- MoCl₄ adsorbed on Mo(321) with an O precoverage of 10.8 nm⁻², 1.11 nm² cell: rev-vdW-DF2 (remark: this method missed its lab check on clean surfaces; the layer rearranges into a higher form than its reference, and a lower one may exist; it may split as it lands; an adsorbed state may be short-lived) ΔE_ads relative to the clean surface (positive = weaker adsorption) 2.40 eV
- atomic hydrogen on the (10-15) surface of ruthenium precovered with 1.8 ethylcyclopentadienyl groups per square nanometer, 1.69 nm² cell: optB88-vdW//rev-vdW-DF2 (remark: the same calculation in rev-vdW-DF2 missed its lab check on clean surfaces; the clean surface's cell may differ in width) ΔE_ads relative to the clean surface (positive = weaker adsorption) 0.01 eV
- H2O adsorbed on Rh(111) precovered with 1.9 (Cp) per nm², 1.57 nm² cell: rev-vdW-DF2 (remark: this method missed its lab check on clean surfaces; the clean surface's cell may differ in width; it binds differently on the clean surface) ΔE_ads relative to the clean surface (positive = weaker adsorption) 0.09 eV
- N adatom on Cp-covered Ir(111) (1.9 Cp nm⁻²), 1.61 nm² cell: rev-vdW-DF2 (remark: this method missed its lab check on clean surfaces; the layer has a lower arrangement that the search missed; the clean surface's cell may differ in width) ΔE_ads relative to the clean surface (positive = weaker adsorption) 0.07 eV